First-principles data

[HSE06 + SOC] Mg7SiN6 [Ibam], holes: largest ratio of power factor to scattering time at 300 K with a thermopower of at least 100 μV/K in magnitude = 4.5 ×10¹⁰ W/(m K² s)